Computed values

Formula, Space group, Case, Functional, Net spin on all the Li atoms [electrons], Net spin on all the N atoms [electrons], Net spin on all the O atoms [electrons], Net spin on all the Zn atoms [electrons]
wurtzite zinc(II) oxide, P63mc, "interstitial Li adjacent to N incorporated on the O sublattice, Q = +1, S = 1/2, point group ~Cs", PBEsol on HSE06 geometries, 0.00, 0.53, 0.31, 0.17